First-principles data

Task: estimate the r2SCAN result for HfRu₂Si (1 1 1) in Fm-3m, cubic (terminated by half a layer of Ru over Hf).
Answer: electron work function 3.8 eV

Q: What does r2SCAN give for Ni₇CoSi₈ (0 1 -1) in P-1, triclinic (terminated by Si over Ni, Ni, Si, Ni, Si, Si and Co)?
A: The electron work function is 4.8 eV.

Q: What does r2SCAN give for the (100) surface of HfTaFe4 in F-43m (ending in Hf over 2 Fe)?
A: The electron work function is 3.4 eV.

Q: What does r2SCAN give for the (100) surface of Ti2Sn3 in Cmce (ending in Ti0.25Sn0.25 (out of TiSn) over TiSn2)?
A: The electron work function is 4.1 eV.

Q: What does r2SCAN give for Pb₃La₅ (0001) in P6₃/mcm, hexagonal (terminated by La₃Pb₃ over 2 La)?
A: The electron work function is 3.4 eV.

Task: estimate the r2SCAN result for Ir₃Ge (1 1 0) in I4/mcm, tetragonal (terminated by half a layer of Ir₂Ge₂ over Ir).
Answer: electron work function 4.8 eV

Task: estimate the r2SCAN result for PtBaP (1 1 1) in P2₁3, cubic (terminated by P over 3 Pt).
Answer: electron work function 3.6 eV

Task: estimate the r2SCAN result for Pd₂YbGe₂ (1 0 1) in I4/mmm, tetragonal (terminated by Pd over Ge).
Answer: electron work function 4.8 eV

Task: estimate the r2SCAN result for Zn₂Mg₃La (8 0 -1) in C2/m, monoclinic (terminated by LaMgZn over Mg₄Zn₂).
Answer: electron work function 3.5 eV

Task: estimate the r2SCAN+rVV10 result for Bi₃Sr₂ (0 1 0) in Pnna, orthorhombic (terminated by Bi over Sr).
Answer: electron work function 3.4 eV

Q: What does r2SCAN give for Sc₄Y₂Ge₃O₂ (1 0 3) in I4/mmm, tetragonal (terminated by Ge over Sc)?
A: The electron work function is 3.5 eV.

Q: What does r2SCAN give for In₃Ca₈ (0 1 0) in P-1, triclinic (terminated by In over 2 Ca)?
A: The electron work function is 3.1 eV.

Q: What does r2SCAN give for Mn₂MoB₄ (0 1 1) in Immm, orthorhombic (terminated by Mo over Mn)?
A: The electron work function is 4.0 eV.

Task: estimate the r2SCAN result for Ti₈CN₄ (0001) in R-3m, rhombohedral (terminated by 4 Ti over 4 N).
Answer: electron work function 4.9 eV

Q: What does r2SCAN give for Rh₆SrSiAs₃ (10-10) in P-6m2, hexagonal (terminated by Rh over 2 Rh)?
A: The electron work function is 4.7 eV.

Q: What does r2SCAN give for IrMgLa₄ (1 1 0) in F-43m, cubic (terminated by Mg over 5 La)?
A: The electron work function is 2.8 eV.

Q: What does r2SCAN give for beta-calcium nitride (0001) (terminated by N over 3 Ca)?
A: The electron work function is 2.6 eV.

Q: What does r2SCAN give for the (103) surface of LaPt2In7 in I4/mmm (ending in half a plane of La over In)?
A: The electron work function is 3.5 eV.

Task: estimate the r2SCAN result for In₂Mg₅Sc (0 1 1) in Amm2, orthorhombic (terminated by MgIn over ScMg).
Answer: electron work function 4.0 eV

Q: What does r2SCAN give for Au₂Ag₄Ba₃ (3 1 -3) in C2/m, monoclinic (terminated by Au2Ag4Ba3 over Au2Ag4Ba3)?
A: The electron work function is 2.9 eV.

Q: What does r2SCAN give for the (001) surface of SrPd2Si2 in I4/mmm (ending in Si over 2 Pd)?
A: The electron work function is 4.7 eV.

Q: What does r2SCAN give for AgCu₄Sm (1 1 1) in F-43m, cubic (terminated by 3 Cu over Ag)?
A: The electron work function is 4.2 eV.

Task: estimate the r2SCAN result for ZrHfO (0 1 0) in P2₁/c, monoclinic (terminated by half a layer of O over HfZr).
Answer: electron work function 3.9 eV

Task: estimate the r2SCAN+rVV10 result for Y₈P₃Te₄S (10-11) in R-3m, rhombohedral (terminated by 2 Y over P₂Te₂).
Answer: electron work function 2.9 eV

Q: What does r2SCAN+rVV10 give for AgTe₃ (2 1 1) in Im-3m, cubic (terminated by half a layer of Te over AgTe)?
A: The electron work function is 4.8 eV.

Task: estimate the r2SCAN result for the (0001) surface of MgIr2 in P63/mmc (ending in half a plane of Mg over 3 Ir).
Answer: electron work function 4.3 eV

Q: What does r2SCAN give for the (001) surface of Ta3S5 in P1 (ending in Ta over S and S)?
A: The electron work function is 4.5 eV.

Task: estimate the r2SCAN+rVV10 result for the (0001) surface of rhombohedral Sb in R-3m (ending in Sb over Sb).
Answer: electron work function 4.3 eV
Experimentally, Sb (R-3m) has a work function of 4.55 eV (polycrystal, preferred literature value).

Q: What does r2SCAN give for Ti₂B₃ (1 1 0) in Cmcm, orthorhombic (terminated by Ti over Ti and B)?
A: The electron work function is 4.0 eV.

Task: estimate the r2SCAN result for orthorhombic SnTi₃ (1 1 0) (terminated by Ti over Sn).
Answer: electron work function 4.1 eV

Q: What does r2SCAN give for Mn₁₂Tm (1 0 0) in I-4m2, tetragonal (terminated by Mn over Mn and 4 Mn)?
A: The electron work function is 4.4 eV.

Q: What does r2SCAN give for AgCa (0 1 0) in Cmcm, orthorhombic (terminated by Ca over Ag)?
A: The electron work function is 2.6 eV.